DFT results

compound  symmetry  system  theory  remark  energy of formation [eV]
MgZrAuAg  F-43m  neutral Ag-on-Mg antisite, 32-atom cell, from the pure elements  OFR2  doubtful: it includes the strain energy of another functional's geometry  0.69
Y$_2$Sc$_5$InN$_8$  P4/mmm, #123  neutral nitrogen-site vacancy (next to 2 In, 2 Sc and 2 Y), 32-atom cell, from the pure elements  DFT (PBEsol)  -  1.88
Au$_{13}$Cu$_3$  Amm2, #38  neutral copper-site vacancy (next to 10 Au and 2 Cu), 32-atom cell, Cu-rich  DFT (PBEsol)  -  0.65
AgS$_2$  Pa$\bar{3}$, #205  neutral sulfur-site vacancy, 24-atom cell, S-rich  HSE06 hybrid DFT  doubtful: it includes the strain energy of another functional's geometry  0.99
Ta3W3Mo  R3m  neutral Mo vacancy, 28-atom cell, from the pure elements  r2SCAN meta-GGA  -  5.00
Pd$_8$Ge  I4/mmm, #139  neutral germanium-on-palladium antisite defect (next to 2 Ge and 10 Pd), 27-atom cell, Pd-rich  HSE06 hybrid DFT  doubtful: it includes the strain energy of another functional's geometry  0.25
HfTi2O6  P1  neutral Li interstitial, 36-atom cell, from the pure elements  SevenNet-0 (machine-learned potential)  -  -2.46
MnGa$_2$S$_2$Se$_2$  P1, #1  neutral selenium-site vacancy (site 1 of 2), 35-atom cell, from the pure elements  PET-OMat-S (machine-learned potential)  -  2.45
PdGaF$_6$  P$\bar{1}$, #2  neutral fluorine-site vacancy (site 2 of 3), 32-atom cell, from the pure elements  HSE06 hybrid DFT  doubtful: it includes the strain energy of another functional's geometry  1.54
V$_3$Mo$_3$Sn$_2$  R32, #155  neutral vanadium-site vacancy, 32-atom cell, from the pure elements  PET-OMat-S (machine-learned potential)  -  2.10
Mg$_2$Au$_4$CuSn  R$\bar{3}$m, #166  neutral gold-site vacancy (14-fold site), 32-atom cell, from the pure elements  DFT (PBEsol)  -  0.29
Ba$_2$Pd$_6$SiP  R$\bar{3}$m, #166  neutral silicon-on-palladium antisite defect, 30-atom cell, from the pure elements  DFT (PBEsol)  -  0.78
Zr$_2$VAl$_3$  R$\bar{3}$m, #166  neutral aluminum-site vacancy, 24-atom cell, from the pure elements  r2SCAN meta-GGA  -  2.96
Cd$_2$HgZnTe$_4$  Pmm2, #25  neutral zinc-site vacancy, 32-atom cell, from the pure elements  DFT-LDA  doubtful: it includes the strain energy of another functional's geometry  2.10
La$_2$Pd$_6$Sn  P$\bar{3}$, #147  neutral lanthanum interstitial, 27-atom cell, from the pure elements  TM  doubtful: it includes the strain energy of another functional's geometry  2.26
Zn$_4$HfSnO$_8$  P2/m, #10  neutral oxygen interstitial, 28-atom cell, from the pure elements  DFT (PBEsol)  -  1.22
HfCuAl$_2$  P4/mmm, #123  neutral hafnium-site vacancy, 32-atom cell, from the pure elements  r2SCAN+SOC  doubtful: it includes the strain energy of another functional's geometry  2.65
VRhSb  F$\bar{4}$3m, #216  neutral vanadium-site vacancy, 24-atom cell, from the pure elements  optPBE-vdW  doubtful: it includes the strain energy of another functional's geometry  -0.42
Fe$_6$CoPtNi$_4$  Cm, #8  neutral platinum-on-nickel antisite defect (site 3 of 4), 36-atom cell, from the pure elements  HSE06 hybrid DFT  doubtful: it includes the strain energy of another functional's geometry  -0.74
HfNb$_5$C$_4$  P$\bar{1}$, #2  neutral hafnium-on-niobium antisite defect (site 1 of 3), 30-atom cell, from the pure elements  r2SCAN meta-GGA  -  -0.29
Be$_{12}$Mo  I4/mmm, #139  neutral beryllium-site vacancy (12-fold site), 52-atom cell, Mo-rich  DFT (PBEsol)  -  1.69
Cd$_3$STe$_2$  P3m1, #156  neutral cadmium-site vacancy (site 5 of 6), 48-atom cell, from the pure elements  r2SCAN+SOC  doubtful: it includes the strain energy of another functional's geometry  2.54
Pb$_8$S$_5$Se$_3$  P$\bar{1}$, #2  neutral interstitial hydrogen atom, 32-atom cell, from the pure elements  SevenNet-0 (machine-learned potential)  -  0.36
VTaO$_4$  I$\bar{4}$m2, #119  neutral vanadium-site vacancy, 30-atom cell, from the pure elements  DFT (PBEsol)  -  1.85